Relaxed structures from a DFT study of an In vacancy near the interface of Al2O3 on cation-terminated In0.5Ga0.5As(001)

They can include metastable forms and reference structures, such as a clean host or a free molecule. Learned potentials proposed many of the starting structures, and made any amorphous part.

A periodic cell (Al58As48Ga28H2In27O98, charge +2, net moment 1 μB), relaxed in r2SCAN:
261
Lattice="11.849 0 0 0 11.7451 0 0.4268 0.5867 31.418" pbc="T T T"
In 0.47 0.131 0.038
In 6.535 5.624 0.013
Ga 9.106 3.128 0.1
O 7.869 10.586 0.13
Ga 2.644 3.332 0.232
In 11.445 6.57 0.267
In 6.14 0.061 0.45
Ga 8.964 9.265 0.839
Ga 2.926 9.186 0.86
As 4.381 4.761 1.532
As 7.654 1.808 1.668
As 10.26 4.7 1.684
As 1.68 1.688 1.835
As 1.553 7.481 1.821
As 7.513 7.472 1.77
As 10.543 10.785 1.866
As 4.442 10.642 2.029
In 5.933 3.281 3.06
Ga 9.031 0.365 3.216
In 0.054 3.22 3.15
Ga 3.109 6.12 3.182
Ga 8.875 6.068 3.232
In 5.995 8.97 3.325
In 0.078 9.122 3.282
Ga 3.024 0.379 3.382
As 1.687 4.697 4.65
As 4.473 1.826 4.727
As 10.32 1.808 4.749
As 7.521 4.628 4.704
As 10.295 7.575 4.651
As 7.671 10.541 4.666
As 4.293 7.621 4.79
As 1.687 10.562 4.763
In 6.057 0.268 6.119
Ga 3.064 3.292 6.122
In 11.908 6.159 6.125
Ga 8.978 9.025 6.139
In 11.908 0.262 6.173
Ga 8.922 3.217 6.176
In 5.968 6.146 6.153
Ga 2.955 9.128 6.255
As 1.643 1.836 7.576
As 10.327 4.677 7.605
As 7.56 7.639 7.619
As 7.625 1.709 7.658
As 4.364 4.734 7.663
As 10.39 10.433 7.697
As 4.417 10.563 7.661
As 1.501 7.714 7.751
Ga 3.317 0.635 8.818
Ga 8.99 6.185 9.007
Ga 9.022 0.262 9.125
In 11.897 3.237 9.129
In 6.053 3.279 9.08
Ga 2.964 6.18 9.125
In 6.028 9.121 9.15
As 11.942 9.23 9.259
As 7.685 4.732 10.544
As 10.408 7.667 10.455
As 10.4 1.683 10.599
As 4.459 1.805 10.596
As 1.659 4.703 10.578
As 4.414 7.588 10.564
As 7.656 10.55 10.583
In 0.225 11.837 11.924
In 6.102 0.316 12.021
Ga 9.025 3.229 12.016
Ga 3.03 3.256 12.027
Ga 9.016 9.069 12.025
In 6.076 6.129 12.081
In 11.948 6.178 12.054
Ga 3.225 8.787 12.289
As 1.659 1.774 13.418
As 4.406 10.565 13.362
As 7.651 1.836 13.493
As 4.438 4.658 13.496
As 10.372 4.678 13.524
As 7.689 7.6 13.54
As 10.38 10.492 13.47
As 1.628 7.598 13.644
Ga 3.062 0.306 14.778
Ga 9.033 0.307 14.868
In 6.036 9.155 14.9
In 5.989 3.201 15.042
Ga 3.09 6.082 14.994
In 11.944 3.208 15.068
Ga 9.035 6.086 15.077
In 11.788 9.03 15.138
As 1.627 10.717 16.225
As 4.52 1.467 16.34
As 7.496 10.798 16.291
As 4.529 7.577 16.372
As 10.392 1.589 16.479
As 7.67 4.56 16.53
As 1.774 4.681 16.494
As 10.389 7.435 16.707
Ga 2.929 9.064 17.417
Ga 8.773 9.131 17.502
Ga 3.089 2.897 17.646
In 6.443 6.456 17.812
In 0.438 0.492 18.041
Ga 8.902 2.815 18.01
O 1.539 8.022 18.134
In 6.102 0.405 18.321
In 0.552 6.19 18.345
O 7.384 8.193 18.38
O 1.633 2.129 18.587
O 7.877 1.499 18.922
O 4.36 3.343 18.933
H 9.684 3.711 19.002
O 2.843 10.03 19.082
O 8.767 10.192 19.107
O 3.373 6.029 19.5
O 4.34 0.718 19.588
Al 1.374 9 19.586
O 5.759 10.286 19.659
O 0.756 4.623 19.772
Al 4.59 4.849 19.787
O 6.079 5.848 19.785
Al 7.249 9.318 19.767
O 11.522 9.344 19.82
O 11.683 11.774 19.957
Al 1.177 2.953 20.085
Al 10.214 10.655 20.131
Al 4.061 10.805 20.151
O 11.824 6.96 20.457
Al 4.405 2.255 20.586
Al 8.043 1.481 20.757
O 11.486 2.509 20.814
O 6.303 2.208 20.886
O 2.291 8.326 20.939
Al 3.124 6.82 20.996
O 9.602 0.495 21.115
O 2.633 2.933 21.088
O 7.22 8.222 21.188
Al 0.489 5.517 21.26
Al 11.033 8.344 21.328
O 4.784 4.031 21.368
Al 6.228 6.724 21.364
O 9.611 9.537 21.392
O 8.596 3.104 21.494
Al 11.448 0.861 21.653
O 3.221 10.62 21.792
Al 10.322 3.294 21.945
Al 6.738 3.693 21.907
O 7.371 11.926 21.917
O 2.155 5.666 21.991
O 4.579 6.933 21.979
O 4.336 1.19 22.167
O 10.989 4.914 22.236
O 1.281 0.928 22.386
Al 3.099 4.082 22.442
O 6.958 5.443 22.352
O 9.928 7.394 22.462
Al 8.525 8.555 22.493
O 0.365 9.056 22.512
Al 2.184 9.249 22.466
Al 6.013 1.082 22.621
Al 9.004 11.498 22.815
Al 2.901 12.101 22.823
O 10.887 11.439 23.029
O 11.04 2.306 23.238
O 6.547 2.695 23.354
Al 10.308 6.037 23.494
O 1.632 3.749 23.605
O 2.91 8.099 23.63
O 4.192 4.75 23.695
O 8.582 9.964 23.665
Al 1.08 2.059 23.796
Al 3.835 6.559 23.806
O 7.631 7.688 23.824
Al 11.834 10.223 23.815
O 8.857 1.174 23.953
Al 7.3 5.988 24.043
O 1.823 10.335 24.059
O 8.979 5.174 24.235
O 6.194 0.461 24.383
O 2.829 1.29 24.358
O 11.786 6.365 24.437
Al 7.351 1.784 24.612
Al 1.213 5.109 24.73
O 5.313 6.804 24.733
Al 10.34 1.673 24.897
Al 8.201 8.938 25.095
Al 2.433 8.983 25.096
O 12.118 1.449 25.234
Al 5.068 4.652 25.244
O 6.829 4.78 25.248
O 11.048 9.552 25.237
O 2.664 5.939 25.253
O 6.381 9.542 25.394
O 9.496 7.559 25.548
Al 8.564 4.138 25.707
Al 11.433 7.77 25.702
O 10.263 3.351 25.775
Al 3.718 1.463 25.886
Al 5.424 8.154 25.892
Al 6.098 11.221 25.858
O 4.654 3.026 25.971
O 7.852 2.519 26.083
O 1.274 8.317 26.214
O 3.758 8.755 26.218
O 9.773 0.493 26.273
O 1.061 4.305 26.312
O 4.594 11.804 26.549
O 8.617 9.692 26.699
Al 10.309 10.5 26.7
Al 0.761 1.047 26.844
O 4.562 5.359 26.912
Al 2.648 5.106 27.021
O 11.165 6.569 27.05
O 2.416 1.492 27.127
Al 11.441 3.665 27.084
Al 9.4 6.645 27.052
O 6.592 7.471 27.09
O 12.116 11.173 27.066
O 6.965 12.045 27.212
O 8.758 5.029 27.257
Al 8.481 1.262 27.363
Al 2.624 8.098 27.599
Al 4.885 3.664 27.741
O 11.576 2.073 27.878
O 1.946 6.452 27.986
Al 7.653 8.826 28.036
Al 5.621 6.33 28.132
O 3.128 3.813 28.218
O 10.839 9.447 28.225
Al 12.134 6.207 28.442
O 4.187 7.565 28.419
Al 5.428 12.109 28.353
O 4.936 2.096 28.483
O 6.301 4.609 28.483
O 8.884 7.449 28.47
O 6.087 9.711 28.46
O 8.858 2.651 28.553
Al 12.224 10.418 28.625
Al 8.047 4.208 28.719
O 11.76 4.498 28.685
O 1.974 9.526 28.7
Al 3.101 1.959 28.756
O 9.24 12.032 28.818
Al 10.538 1.432 29.214
O 3.724 11.908 29.153
Al 5.21 8.568 29.44
Al 10.008 8.46 29.465
O 8.454 9.483 29.536
O 11.457 7.178 29.683
O 11.752 11.783 29.721
O 6.198 7.109 29.758
Al 3.036 10.478 29.766
Al 8.072 11.141 29.778
O 6.525 12.029 29.837
O 1.75 2.152 29.94
Al 0.642 3.544 30.013
O 8.34 4.738 30.447
O 10.902 2.68 30.581
O 4.195 9.389 30.599
H 4.15 3.303 30.71
O 1.468 4.67 31.08
O 10.445 8.766 31.208
O 2.154 10.797 31.261

A periodic cell (Al58As48Ga28H2In27O98, charge +2, net moment 1 μB), relaxed in r2SCAN:
261
Lattice="11.849 0 0 0 11.7451 0 0.4268 0.5867 31.418" pbc="T T T"
In 0.481 0.131 0.037
In 6.565 5.627 0.006
Ga 9.126 3.13 0.103
O 7.895 10.593 0.123
Ga 2.657 3.331 0.206
In 11.464 6.563 0.255
In 6.167 0.068 0.447
Ga 9.004 9.281 0.824
Ga 2.946 9.182 0.859
As 4.415 4.743 1.513
As 7.68 1.809 1.675
As 10.288 4.702 1.693
As 1.692 1.71 1.823
As 1.578 7.465 1.808
As 7.585 7.466 1.764
As 10.575 10.788 1.877
As 4.472 10.632 2.023
In 5.959 3.281 3.066
Ga 9.059 0.368 3.225
In 0.082 3.243 3.179
Ga 3.109 6.064 3.151
Ga 3.056 0.402 3.341
Ga 8.935 6.076 3.267
In 6.072 8.972 3.288
In 0.074 9.073 3.27
As 4.503 1.809 4.72
As 7.556 4.628 4.705
As 1.721 4.699 4.693
As 4.376 7.554 4.731
As 10.375 7.552 4.732
As 7.706 10.543 4.671
As 1.665 10.592 4.709
As 10.345 1.815 4.757
Ga 3.335 9.383 5.899
In 6.1 0.282 6.129
Ga 3.052 3.211 6.13
Ga 9.04 9.056 6.147
In 11.926 0.293 6.213
Ga 8.978 3.254 6.194
In 6.057 6.156 6.193
In 0.287 6.315 6.3
As 1.688 1.777 7.629
As 4.439 4.65 7.615
As 10.392 4.744 7.596
As 7.642 7.643 7.632
As 7.669 1.717 7.662
As 4.457 10.581 7.665
As 10.394 10.49 7.751
As 11.936 8.956 8.97
Ga 2.979 0.263 9.071
In 6.045 3.17 9.13
In 11.885 3.204 9.079
Ga 9.03 6.174 9.057
In 6.034 9.061 9.11
Ga 8.983 0.264 9.186
Ga 3.29 5.822 9.372
As 7.634 4.742 10.547
As 10.4 7.734 10.518
As 1.487 10.467 10.456
As 4.366 1.72 10.561
As 10.329 1.757 10.607
As 1.603 4.659 10.61
As 4.397 7.6 10.567
As 7.572 10.563 10.597
Ga 3.025 3.199 12.041
Ga 8.969 3.271 12.034
Ga 2.909 9.024 11.961
Ga 8.953 9.122 12.044
In 6.014 0.331 12.068
In 11.88 0.254 12.087
In 6.051 6.15 12.107
In 11.939 6.222 12.098
As 4.329 10.509 13.314
As 1.627 1.801 13.482
As 7.611 1.846 13.498
As 4.402 4.66 13.488
As 10.348 4.697 13.529
As 10.296 10.509 13.538
As 7.663 7.625 13.556
As 1.651 7.666 13.592
Ga 3.055 0.277 14.76
Ga 8.966 0.329 14.915
In 5.96 9.168 14.874
In 5.955 3.213 15.044
Ga 3.055 6.128 14.957
In 11.915 3.249 15.106
Ga 9.012 6.102 15.083
In 11.786 9.016 15.12
As 1.601 10.722 16.221
As 4.49 1.468 16.331
As 7.432 10.788 16.298
As 4.503 7.581 16.373
As 10.363 1.61 16.495
As 7.643 4.572 16.528
As 1.766 4.72 16.49
As 10.369 7.451 16.705
Ga 2.907 9.073 17.413
Ga 8.746 9.142 17.497
Ga 3.072 2.913 17.634
In 6.42 6.469 17.809
In 0.422 0.502 18.036
Ga 8.878 2.837 18.02
O 1.523 8.03 18.139
In 6.087 0.408 18.313
In 0.534 6.202 18.345
O 7.37 8.197 18.386
O 1.618 2.142 18.577
O 7.863 1.506 18.923
O 4.348 3.347 18.927
H 9.642 3.745 19.016
O 2.831 10.038 19.082
O 8.757 10.196 19.107
O 3.37 6.035 19.499
O 4.333 0.721 19.587
Al 1.366 9.008 19.589
O 5.747 10.285 19.67
O 0.749 4.631 19.77
Al 4.584 4.851 19.782
O 6.074 5.849 19.784
Al 7.238 9.323 19.771
O 11.513 9.35 19.826
O 11.676 11.778 19.954
Al 1.169 2.961 20.079
Al 10.206 10.658 20.128
Al 4.053 10.806 20.15
O 11.815 6.966 20.46
Al 4.396 2.258 20.581
Al 8.036 1.483 20.755
O 11.48 2.513 20.812
O 6.296 2.21 20.889
O 2.286 8.331 20.94
Al 3.12 6.824 20.994
O 9.597 0.498 21.115
O 2.625 2.937 21.083
O 7.215 8.224 21.192
Al 0.485 5.522 21.259
Al 11.026 8.35 21.33
O 4.776 4.034 21.364
Al 6.223 6.725 21.361
O 9.603 9.544 21.396
O 8.589 3.106 21.496
Al 11.444 0.864 21.648
O 3.215 10.623 21.793
Al 10.317 3.297 21.943
Al 6.734 3.696 21.906
O 7.366 11.93 21.919
O 2.151 5.67 21.991
O 4.575 6.936 21.98
O 4.329 1.197 22.165
O 10.986 4.917 22.236
O 1.277 0.93 22.384
Al 3.096 4.085 22.436
O 6.955 5.445 22.352
O 9.924 7.399 22.465
Al 8.519 8.559 22.494
O 0.361 9.06 22.513
Al 2.181 9.252 22.468
Al 6.007 1.089 22.616
Al 9 11.499 22.812
Al 2.897 12.105 22.821
O 10.883 11.445 23.031
O 11.037 2.311 23.237
O 6.542 2.7 23.355
Al 10.308 6.041 23.493
O 1.632 3.751 23.603
O 2.908 8.101 23.633
O 4.19 4.752 23.692
O 8.578 9.967 23.669
Al 1.076 2.063 23.793
Al 3.835 6.562 23.801
O 7.63 7.69 23.829
Al 11.832 10.227 23.814
O 8.853 1.176 23.952
Al 7.303 5.989 24.041
O 1.82 10.336 24.063
O 8.98 5.176 24.236
O 6.189 0.466 24.382
O 2.827 1.29 24.357
O 11.788 6.367 24.435
Al 7.348 1.788 24.609
Al 1.215 5.111 24.728
O 5.311 6.803 24.734
Al 10.34 1.672 24.891
Al 8.203 8.939 25.097
Al 2.433 8.985 25.098
O 12.119 1.452 25.232
Al 5.068 4.655 25.24
O 6.83 4.782 25.248
O 11.049 9.554 25.237
O 2.666 5.939 25.255
O 6.382 9.543 25.397
O 9.499 7.56 25.548
Al 8.564 4.138 25.705
Al 11.436 7.772 25.7
O 10.262 3.349 25.775
Al 3.721 1.463 25.881
Al 5.426 8.154 25.891
Al 6.099 11.223 25.855
O 4.655 3.027 25.969
O 7.85 2.519 26.083
O 1.276 8.318 26.218
O 3.759 8.755 26.22
O 9.776 0.493 26.269
O 1.063 4.305 26.31
O 4.597 11.806 26.55
O 8.621 9.691 26.702
Al 10.313 10.5 26.698
Al 0.766 1.046 26.839
O 4.567 5.358 26.914
Al 2.652 5.105 27.018
Al 9.404 6.643 27.049
O 11.168 6.567 27.045
O 2.42 1.49 27.126
Al 11.444 3.661 27.079
O 6.596 7.471 27.09
O 12.12 11.173 27.066
O 6.969 12.044 27.212
O 8.761 5.027 27.256
Al 8.485 1.261 27.358
Al 2.629 8.097 27.6
Al 4.891 3.663 27.737
O 11.584 2.071 27.877
O 1.951 6.45 27.986
Al 7.66 8.823 28.037
Al 5.627 6.328 28.131
O 3.132 3.81 28.215
O 10.846 9.444 28.22
Al 12.138 6.201 28.434
O 4.193 7.564 28.421
Al 5.435 12.109 28.351
O 4.943 2.096 28.482
O 6.308 4.607 28.485
O 8.89 7.446 28.469
O 6.099 9.711 28.467
O 8.865 2.647 28.554
Al 12.23 10.418 28.623
Al 8.055 4.204 28.718
O 11.763 4.495 28.68
O 1.978 9.526 28.705
Al 3.109 1.957 28.752
O 9.249 12.027 28.811
Al 10.543 1.431 29.211
O 3.732 11.908 29.154
Al 5.219 8.566 29.439
Al 10.019 8.457 29.46
O 8.464 9.477 29.54
O 11.457 7.165 29.678
O 11.759 11.782 29.723
O 6.207 7.109 29.76
Al 3.043 10.478 29.768
Al 8.081 11.136 29.771
O 6.536 12.029 29.837
O 1.761 2.152 29.941
Al 0.65 3.542 30.004
O 8.358 4.736 30.446
O 10.913 2.678 30.581
O 4.204 9.388 30.597
H 4.165 3.304 30.687
O 1.48 4.674 31.065
O 10.484 8.781 31.195
O 2.172 10.8 31.27

A periodic cell (Al58As48Ga28H2In27O98, charge +2, net moment 1 μB), relaxed in r2SCAN:
261
Lattice="11.849 0 0 0 11.7451 0 0.4268 0.5867 31.418" pbc="T T T"
In 0.495 0.125 0.04
In 6.553 5.62 0.009
Ga 9.123 3.122 0.097
O 7.898 10.585 0.13
Ga 2.664 3.323 0.224
In 11.469 6.572 0.262
In 6.163 0.054 0.45
Ga 8.995 9.263 0.834
Ga 2.957 9.176 0.863
As 4.406 4.745 1.526
As 7.679 1.798 1.671
As 10.289 4.696 1.678
As 1.712 1.682 1.833
As 1.587 7.465 1.821
As 7.554 7.461 1.762
As 10.578 10.773 1.863
As 4.48 10.626 2.035
In 0.088 3.224 3.144
In 5.951 3.265 3.06
Ga 9.061 0.345 3.21
Ga 3.139 6.094 3.185
Ga 8.908 6.057 3.231
In 6.051 8.959 3.323
In 0.124 9.119 3.28
Ga 3.058 0.369 3.377
As 10.339 7.571 4.649
As 4.504 1.811 4.73
As 10.355 1.791 4.726
As 7.552 4.613 4.702
As 1.722 4.671 4.669
As 7.722 10.526 4.68
As 4.346 7.603 4.769
As 1.73 10.558 4.761
In 6.092 0.253 6.118
In 0.123 6.187 6.122
In 0.121 0.294 6.167
Ga 3.084 3.242 6.153
Ga 8.942 3.17 6.15
In 5.999 6.127 6.154
Ga 9.08 9.046 6.155
Ga 3.062 9.147 6.227
As 1.711 1.78 7.618
As 10.396 4.626 7.568
As 7.624 7.648 7.631
As 4.489 10.568 7.64
As 7.66 1.681 7.669
As 4.396 4.707 7.659
As 1.623 7.729 7.707
As 10.507 10.452 7.721
Ga 8.736 5.849 8.8
Ga 3.06 0.279 9.026
Ga 9.067 0.23 9.139
In 5.985 3.161 9.084
In 11.961 3.198 9.13
Ga 3.006 6.156 9.117
In 5.991 9.054 9.15
As 11.907 8.949 9.239
As 1.607 10.496 10.421
As 4.365 1.735 10.567
As 10.355 1.742 10.595
As 7.595 4.674 10.576
As 1.612 4.764 10.584
As 4.386 7.583 10.581
As 7.637 10.523 10.576
In 11.935 0.242 12.035
In 6.039 0.336 12.035
Ga 9.005 3.242 12.044
Ga 3.005 3.267 11.999
In 11.813 6.328 11.961
Ga 2.958 9.038 11.969
In 6.007 6.164 12.067
Ga 8.732 9.305 12.362
As 4.357 10.534 13.319
As 1.641 1.823 13.45
As 7.62 1.841 13.496
As 4.404 4.665 13.488
As 10.351 4.729 13.503
As 1.62 7.665 13.533
As 7.616 7.567 13.611
As 10.365 10.547 13.586
Ga 3.067 0.306 14.746
Ga 8.983 0.37 14.946
Ga 3.034 6.14 14.921
In 5.935 9.188 14.915
In 5.954 3.214 15.036
In 11.931 3.269 15.072
Ga 9.038 6.075 15.119
In 11.826 8.985 15.143
As 1.613 10.742 16.21
As 4.498 1.475 16.335
As 7.452 10.797 16.303
As 4.479 7.579 16.376
As 10.382 1.653 16.506
As 7.632 4.568 16.537
As 1.772 4.73 16.479
As 10.381 7.447 16.725
Ga 2.908 9.096 17.416
Ga 8.756 9.142 17.503
Ga 3.079 2.923 17.634
In 6.412 6.478 17.808
In 0.433 0.51 18.036
Ga 8.876 2.855 18.033
O 1.524 8.047 18.136
In 6.093 0.416 18.32
In 0.564 6.204 18.354
O 7.367 8.204 18.381
O 1.625 2.152 18.576
O 7.871 1.511 18.925
O 4.352 3.357 18.927
H 9.632 3.766 19.03
O 2.83 10.053 19.084
O 8.761 10.198 19.109
O 3.363 6.039 19.501
O 4.337 0.729 19.588
Al 1.369 9.017 19.593
O 5.75 10.293 19.668
O 0.753 4.634 19.776
Al 4.583 4.859 19.785
O 6.07 5.86 19.783
Al 7.24 9.327 19.772
O 11.516 9.355 19.827
O 11.681 11.784 19.952
Al 1.174 2.964 20.082
Al 10.21 10.663 20.131
Al 4.057 10.816 20.153
O 11.828 6.971 20.463
Al 4.402 2.265 20.584
Al 8.041 1.487 20.759
O 11.484 2.517 20.813
O 6.302 2.217 20.888
O 2.294 8.338 20.939
Al 3.12 6.828 21
O 9.602 0.501 21.116
O 2.63 2.94 21.085
O 7.218 8.228 21.191
Al 0.487 5.526 21.265
Al 11.032 8.354 21.332
O 4.779 4.038 21.365
Al 6.226 6.729 21.364
O 9.608 9.548 21.396
O 8.595 3.109 21.5
Al 11.449 0.869 21.651
O 3.222 10.627 21.795
Al 10.322 3.301 21.948
Al 6.739 3.699 21.91
O 7.37 11.932 21.918
O 2.154 5.672 21.995
O 4.577 6.936 21.98
O 4.335 1.2 22.165
O 10.987 4.921 22.24
O 1.283 0.933 22.384
Al 3.099 4.088 22.44
O 6.956 5.449 22.353
O 9.93 7.402 22.463
Al 8.525 8.562 22.495
O 0.368 9.063 22.513
Al 2.187 9.256 22.47
Al 6.012 1.089 22.62
Al 9.006 11.501 22.814
Al 2.903 12.108 22.823
O 10.89 11.445 23.029
O 11.042 2.31 23.237
O 6.546 2.7 23.357
Al 10.306 6.046 23.499
O 1.635 3.753 23.604
O 2.914 8.103 23.632
O 4.195 4.751 23.696
O 8.584 9.97 23.669
Al 1.082 2.064 23.796
Al 3.841 6.562 23.808
O 7.638 7.692 23.827
Al 11.837 10.229 23.816
O 8.86 1.177 23.952
Al 7.294 5.995 24.047
O 1.826 10.338 24.063
O 8.978 5.18 24.237
O 6.196 0.465 24.382
O 2.832 1.291 24.359
O 11.792 6.369 24.436
Al 7.354 1.787 24.611
Al 1.218 5.113 24.73
O 5.325 6.809 24.726
Al 10.344 1.674 24.896
Al 8.21 8.94 25.097
Al 2.439 8.985 25.098
O 12.123 1.451 25.233
Al 5.073 4.638 25.241
O 6.832 4.778 25.248
O 11.055 9.554 25.237
O 2.669 5.942 25.253
O 6.39 9.543 25.396
O 9.507 7.559 25.547
Al 8.568 4.139 25.706
Al 11.441 7.772 25.704
O 10.269 3.352 25.775
Al 3.725 1.456 25.885
Al 5.434 8.155 25.891
Al 6.107 11.222 25.857
O 4.662 3.017 25.971
O 7.858 2.519 26.082
O 1.282 8.318 26.218
O 3.766 8.752 26.217
O 9.781 0.493 26.271
O 1.07 4.304 26.31
O 4.603 11.799 26.55
O 8.627 9.691 26.701
Al 10.318 10.501 26.701
Al 0.77 1.045 26.841
O 4.571 5.353 26.907
Al 2.657 5.103 27.019
O 11.174 6.565 27.047
O 2.425 1.486 27.128
Al 11.45 3.662 27.083
Al 9.41 6.642 27.05
O 6.604 7.468 27.086
O 12.125 11.171 27.065
O 6.975 12.045 27.211
O 8.763 5.028 27.257
Al 8.491 1.263 27.363
Al 2.635 8.095 27.599
Al 4.895 3.659 27.74
O 11.587 2.07 27.876
O 1.957 6.449 27.985
Al 7.666 8.823 28.037
Al 5.632 6.325 28.127
O 3.138 3.808 28.215
O 10.852 9.443 28.221
Al 12.145 6.201 28.438
O 4.199 7.559 28.416
Al 5.442 12.104 28.355
O 4.948 2.091 28.482
O 6.309 4.606 28.482
O 8.896 7.447 28.468
O 6.1 9.707 28.459
O 8.862 2.648 28.553
Al 0.39 10.413 28.621
Al 8.055 4.204 28.719
O 11.772 4.493 28.684
O 1.987 9.523 28.703
Al 3.114 1.953 28.755
O 9.259 12.028 28.814
Al 10.56 1.422 29.216
O 3.738 11.903 29.156
Al 5.225 8.562 29.437
Al 10.024 8.456 29.462
O 8.469 9.478 29.537
O 11.469 7.17 29.681
O 11.773 11.776 29.722
O 6.212 7.105 29.755
Al 3.052 10.472 29.77
Al 8.093 11.138 29.778
O 6.544 12.023 29.837
O 1.763 2.147 29.939
Al 0.657 3.539 30.011
O 8.353 4.732 30.447
O 10.918 2.674 30.579
O 4.213 9.382 30.597
H 4.166 3.298 30.695
O 1.487 4.663 31.077
O 10.477 8.772 31.198
O 2.18 10.791 31.271
